According to ωB97X-D3(BJ), the gas-phase abstraction Si(CH3)3(N(CH3)2) + H → Si(CH3)3(N(CH2)(CH3)) + H2 has a C–H bond distance (reacting bond, first reactant) of 1.10 Å, a MBO of the reacting C–H bond in reactant 1 of 0.96 and a Hirshfeld charge of the reaction-site C atom in the first reactant of -0.07 e. At the ωB97X-D3(BJ) level, the oxidative addition (OA) saddle point of the gas-phase reaction PtCl2(CO) + CH4 → PtH(CH3)Cl2(CO) (singlet path) shows a breaking C–H bond length of 1.81 Å, a Mayer bond order of the breaking C–H bond of 0.20, a d(Pt–C) of the forming bond of 2.07 Å, a Mayer bond order between the bond-forming Pt and C atoms of 0.75, a d(Pt–H) of the forming bond of 1.53 Å and a Mayer bond order between the bond-forming Pt and H atoms of 0.80.